Simulation summary

* ErCu2Si2 in I4/mmm: DFT (r2SCAN) ΔE_f -0.6 eV per atom
* Hf4CuIn in P4/mmm: DFT (r2SCAN) ΔE_f -0.2 eV per atom
* TlAgMn2Br6 in C2/c: r2SCAN+U+rVV10 ΔE_f -0.9 eV per atom
* Sr2Cu in C2/m: DFT (r2SCAN) ΔE_f 0.0 eV per atom
* MnIn2SbO8 in Cmmm: r2SCAN+U ΔE_f -1.6 eV per atom
* Cu6TiVSe8 in P-4m2: DFT (r2SCAN) ΔE_f -0.6 eV per atom
* Na2Sr7Al6F34 in C2/m: DFT (r2SCAN) ΔE_f -4.0 eV per atom
* CuIrTeO6 in P-31c: DFT (r2SCAN) ΔE_f -0.8 eV per atom
* NiPtCm2O6 in P2_1/c: r2SCAN+U ΔE_f -2.3 eV per atom
* vanadium tetrafluoride (VF4) in Pnnm: r2SCAN+U+rVV10 ΔE_f -3.0 eV per atom [expt.: VF4 (hexagonal): formation enthalpy -1403.3 kJ/mol (298 K)]
* C10H13N5O4 in P21: r2SCAN+rVV10 ΔE_f -0.3 eV per atom
* Tl2CuNiCl6 in I4/mmm: r2SCAN+U ΔE_f -1.0 eV per atom
* C21H28Cl6O3 in P1: r2SCAN+rVV10 ΔE_f -0.2 eV per atom
* Ni5SiS2 in I4/mmm: r2SCAN+rVV10 ΔE_f -0.5 eV per atom
* ScHf3Zr6 in C2/m: DFT (r2SCAN) ΔE_f 0.0 eV per atom
* La6As5S in C2/m: r2SCAN+rVV10 ΔE_f -2.0 eV per atom
* Y2ScCu4Si4 in Immm: DFT (r2SCAN) ΔE_f -0.6 eV per atom
* Sr2NiSbO6 in I4/m: r2SCAN+U ΔE_f -2.2 eV per atom
* Gd3Ni2Rh2Si4 in Immm: DFT (r2SCAN) ΔE_f -1.0 eV per atom
* Sr3Fe2O8 in R-3m: r2SCAN+U ΔE_f -2.1 eV per atom
* Ti4VRu3 in Pmmm: DFT (r2SCAN) ΔE_f -0.7 eV per atom
* Mg6PtZn in I4/mmm: DFT (r2SCAN) ΔE_f -0.3 eV per atom
* SrVRuAs2 in I-4m2: DFT (r2SCAN) ΔE_f -0.8 eV per atom
* copper vanadium selenide (Cu3VSe4) in P-43m: DFT (r2SCAN) ΔE_f -0.6 eV per atom
* RbMo(SO4)2 in P-3: r2SCAN+U ΔE_f -1.9 eV per atom
* Ac2MnScO6 in P4/mmm: r2SCAN+U ΔE_f -3.4 eV per atom
* RbAuSe in Cmcm: r2SCAN+rVV10 ΔE_f -0.8 eV per atom
* C6H8Cl2N2Pt in P2/c: r2SCAN+rVV10 ΔE_f -0.2 eV per atom
* Mg2Au3Al2 in C2/m: DFT (r2SCAN) ΔE_f -0.5 eV per atom
* YPdAg2 in Cmcm: DFT (r2SCAN) ΔE_f -0.4 eV per atom
* CrNi6Sb in P4/mmm: DFT (r2SCAN) ΔE_f 0.0 eV per atom
* Sc3Ag2Zn3 in P-62m: DFT (r2SCAN) ΔE_f -0.2 eV per atom